Calculated properties

Tl2PdPt3S6 in P-3m1 by r2SCAN => electrons per atom (filled shells, Tl 6s) 1.9, band centre from the valence band top (filled shells, Tl 6s) -4.96 eV, electrons per atom (filled shells, Tl 6p) 1.0, electrons per atom (filled shells, Pd 4d) 8.6, band centre from the valence band top (filled shells, Pd 4d) -3.91 eV, electrons per atom (filled shells, Pt 5d) 8.6
La2Ir3GaAl4 intermetallic in #115 by r2SCAN => electrons per atom (filled shells, La 5d) 2.1, band centre from the Fermi level (filled shells, La 5d) -2.74 eV, electrons per atom (filled shells, La 4f) 0.2, band centre from the Fermi level (filled shells, La 4f) -1.90 eV, electrons per atom (filled shells, Ir 5d) 8.2, band centre from the Fermi level (filled shells, Ir 5d) -2.72 eV
Ti2TeS2 in P21/m by r2SCAN => electrons per atom (filled shells, S 3p) 4.7, band centre from the Fermi level (filled shells, S 3p) -4.58 eV
AuRu(PO4)2 in P-1 by r2SCAN => electrons per atom (filled shells, Au 5d) 9.2, band centre from the valence band top (filled shells, Au 5d) -2.73 eV, electrons per atom (filled shells, Ru 4d) 5.8, band centre from the valence band top (filled shells, Ru 4d) -3.86 eV, electrons per atom (filled shells, P 3p) 1.0, band centre from the valence band top (filled shells, P 3p) -6.63 eV